Calculations on Br6O2Rb8 (space group #139) with r2SCAN+rVV10 yield a formation energy of -1.76 eV per atom.

With GGA-PBE, we obtain for Mo2N3V (space group #31) a formation energy of -0.65 eV per atom.

Calculations on EuMgO4Si (space group #82) with r²SCAN yield a formation energy of -3.04 eV per atom.

Calculations on wurtzite-derived MoN4Zn3 with r2SCAN+rVV10 yield a formation energy of -0.39 eV per atom.

With HSE, we obtain for Ba5Bi2MgSb2 (space group #8) a formation energy of -1.05 eV per atom.

With r2SCAN+rVV10, we obtain for Al2Hf5S12 (space group #164) a formation energy of -1.64 eV per atom.

Calculations on LiCa2N3 (space group P63/mmc) with GGA-PBE yield a formation energy of -0.59 eV per atom.

Calculations on ordered Cs0.5K0.5Cl (space group #141) with r2SCAN+rVV10 yield a formation energy of -2.27 eV per atom.

With r2SCANh, we obtain for AuNaO2 (space group #12) a formation energy of -0.86 eV per atom.

With r²SCAN, we obtain for Gd2LuPd2 (space group #148) a formation energy of -0.72 eV per atom.

Calculations on AgCKO3 (space group #73) with r2SCANh yield a formation energy of -1.43 eV per atom.

Calculations on monoclinic Ga2S3 (space group Cc) with r²SCAN yield a formation energy of -0.81 eV per atom. In the lab, Ga2S3 (Cc) shows a formation enthalpy of -516.3 kJ/mol, or -1.07 eV/atom (298 K).

With r2SCAN+U, we obtain for F4MnTl (space group #15) a formation energy of -2.57 eV per atom.

Calculations on CsLuO2 (space group I-42d) with r2SCANh yield a formation energy of -2.84 eV per atom.

With r²SCAN, we obtain for As4MnSi2Zn (space group #82) a formation energy of -0.25 eV per atom.

Calculations on Fe2O4Si spinel with PBE+U yield a formation energy of -2.20 eV per atom. Experiment gives it a formation enthalpy of -1471 kJ/mol (γ, 298 K).

With GGA-PBE, we obtain for IrPrSi3 (space group #107) a formation energy of -0.80 eV per atom.

Calculations on Cl2H2N2O6 (space group #14) with r2SCAN+D4 yield a formation energy of -0.40 eV per atom.

With r2SCAN+rVV10, we obtain for Cu2GeSe4Zn (space group #82) a formation energy of -0.42 eV per atom.

Calculations on NaO4Rb4Y (space group #18) with r²SCAN yield a formation energy of -1.84 eV per atom.

Calculations on I2LaS2Y (space group #13) with r2SCAN+rVV10 yield a formation energy of -2.10 eV per atom.

With r2SCAN+rVV10, we obtain for Cl6HgRe (space group #149) a formation energy of -0.89 eV per atom.

Calculations on TaTe4Tl3 (space group #217) with PBE0 yield a formation energy of -0.41 eV per atom.

Calculations on Ni2Te3 (space group #166) with r2SCAN+rVV10 yield a formation energy of -0.20 eV per atom.

With r2SCAN+U, we obtain for FeO3Ti (space group #137) a formation energy of -2.51 eV per atom. When FeO3Ti (R-3) is measured, the formation enthalpy is -2.5836 eV/atom (298 K).

With r²SCAN, we obtain for In4Li5 (space group #164) a formation energy of -0.38 eV per atom.

Calculations on RbInS2 (space group I-4m2) with r²SCAN yield a formation energy of -1.13 eV per atom.

With r²SCAN, we obtain for B2MnRe2 (space group #127) a formation energy of -0.29 eV per atom.

With r2SCAN+rVV10, we obtain for AuCs2CuS2 (space group #12) a formation energy of -0.87 eV per atom.

Calculations on AlBa2O6U (space group #225) with r2SCAN+U yield a formation energy of -3.44 eV per atom.

Calculations on ZnGaAsTe (space group R3m) with r2SCAN+rVV10 yield a formation energy of -0.43 eV per atom.

With r²SCAN, we obtain for C4CuRbSr (space group #160) a formation energy of 0.25 eV per atom.